First-principles data

## free-standing wz-GaN(101̄0) (bulk space group P6_3mc, thickness of 6 cation layers), bare surfaces
LDA on r2SCAN+rVV10 geometries results
remark: not checked against measurements
surface energy σ (mean of both faces): 1.92 J/m2
total energy minus that of bulk wurtzite (B4, P63mc): 329.2 meV per cation
abs(E_vac(top face) − E_vac(bottom face)): 0.00 eV

## gas-phase electron–AlI₃ collision process yielding the AlI₂⁺ fragment ion, a neutral I atom and 2 free electrons
B2GP-PLYP-D3(BJ)//ωB97X-D3(BJ) results
remark: not checked against measurements
thermochemical onset at 0 K: 10.44 eV

## unsupported (100) thin film of brookite-phase TiO₂ with 6 cation layers, hkl for a 9.2 × 5.4 × 5.1 Å cell, ε_biax = +2%, bare
r2SCAN+rVV10 results
remark: not checked against measurements; these methods wrongly put other TiO2 phases below rutile
energy relative to the bulk rutile (P42/mnm) phase without strain: 369.5 meV per cation
energy of the equally strained crystal that it was cut from relative to the bulk rutile (P42/mnm) phase without strain: 7 meV per cation

## the gas-phase reaction CH3C(CH2)NC(CH3)NCCH2 → CH3C(NH)NCCH2 + CH2CCH2
rev-vdW-DF2//PBE0-D3(BJ) results
remark: not checked against measurements
reaction enthalpy ΔrH at T = 298 K: 136.3 kJ/mol